Computed values

r²SCAN on r²SCAN+rVV10 geometries run on hydroxylated m-HfO2(-111) slab with 2.3 singly coordinated and 2.3 bridge-bonded OH groups per nm² of surface, surface Hf atom (bonded to 6 O, and to Br of the adsorbate; 1.6 Å below the adsorbate-free surface's top heavy atom; one of 3 alike) beside reacted SiBr4 (split into Br3Si (on Hf and O) and Br (on Hf)), adsorbate coverage of 0.76 per nm² (remark: other products may be lower) finished: Bader atomic charge q(Hf) in the electronic ground state = 2.62 e, atoms-in-molecules (AIM) charge on Hf with the core vacancy present and its charge counted = 2.74 e, highest minus lowest initial-state Hf 4f7/2 core-level shift (CLS) among like atoms = 0.21 eV